First-principles data

rocksalt CaO with 4 Ca replaced by Be in a supercell of 16 formula units, space group P1, single quasi-random configuration, relaxed stress-free cell by r2SCAN+rVV10 (remark: not checked against measurements) → average length of the bonds to beryllium 1.578 Å, shortest bond distance involving beryllium 1.513 Å, ECoN(Be) 3, Δr_max(Be) from the ideal site 1.43 Å, average length of the bonds to calcium 2.356 Å, shortest bond distance involving calcium 2.212 Å